{"compound": "orthorhombic SrNb2O6 (strontium metaniobate)", "space_group": "Pbam", "method": "GGA-PBEsol", "remark": "doubtful", "reciprocal of the direction-averaged inverse hole effective mass [m₀]": 1.632}